Compound	Case	Method	Remark	Percolation barrier for migration, referenced to the deepest site, charge +1 [eV]
interstitial H in amorphous In-Ga-Zn-O with an In:Ga:Zn atomic ratio of 3:2:1	S2 (174-atom structural model)	HSE06	a learned potential made the glass; the activation energy is too high, to judge by measurements	1.08